DFT results

Task: estimate the DFT (PBEsol) result for N at the [001] Σ17 (410) symmetric tilt GB in fcc Cu (number of solute atoms per unit GB area = 1.26 nm⁻²) (remark: the same calculation in r2SCAN missed its lab check).
Answer: segregation energy from its most stable site in bulk Cu (negative if bound) (most stable site) -1.02 eV

Q: What does RPBE give for O diffusion along the coincidence interface between Cu (111) and the N-terminated (0001) face of WC-type TaN (periodic interface cell with 4:3 surface cells, 30° between the lattices, TaN strain -0.6% × -0.6%) (remark: the same calculation in r2SCAN missed its lab check; an idealized interface)?
A: The segregation energy from its most stable site in bulk Cu (negative if bound) is -0.35 eV.